Calculated properties

GGA-PBEsol gives Si3CGe2 (space group I-4m2) a unit cell dimension a of 3.611 Å and a cell length c of 15.61 Å.
GGA-PBEsol predicts that In2AlP2As (space group P3m1) has a unit cell dimension a of 4.100 Å, a cell length c of 10.08 Å, a density of 4.452 g/cm3, an average nearest-neighbor distance ⟨dNN⟩ of 2.489 Å and a shortest interatomic distance d_min of 2.447 Å.